Simulation summary

- ordered W0.5Mo0.5Se2 in Pmmn, isolated sheet, 1 layer: r2SCAN+rVV10 electron affinity 3.77 eV
- HfGeN2O in Cc, (010)-oriented surface, 9.3 Å film: PBE electron affinity 2.88 eV
- 2H-WSSe, isolated sheet, 3 layers: r2SCAN+rVV10 (remark: doubtful) electron affinity 3.47 eV
- Al4P3As in Cm, (010) surface, 9.8 Å film: rSCAN electron affinity 4.71 eV
- SiS2, slab cut parallel to the (110) plane, about 14 Å thick, with O for the outermost S: HSE06 electron affinity 4.05 eV
- BiSbSe2I2 in P21/m, isolated sheet, 1 layer: PBE+D3(BJ) electron affinity 4.52 eV
- ordered Ga0.75Al0.25Sb in Cm, (010)-oriented surface, 10.8 Å film: HSE03 electron affinity 3.99 eV
- 2H-WTe2 in P63/mmc, isolated sheet, 3 layers: PBE electron affinity 3.71 eV
- CuPt-type GaAs0.5Sb0.5, (11-20)-oriented surface, 4.2 Å film: PBEsol electron affinity 3.84 eV
- BiSb3Se2Te4 in Pm, isolated sheet, 2 layers: HSE06@PBE (remark: doubtful) electron affinity 3.95 eV
- cuprite Cu2O, (111)-oriented surface, 12.5 Å film: PBE electron affinity 4.35 eV [expt.: Cu2O (cuprite, Pn-3m): electron affinity 3.1 eV (300 K, approximate value)]
- AlN, slab cut parallel to the (0001) plane, about 15 Å thick: PBE electron affinity 1.99 eV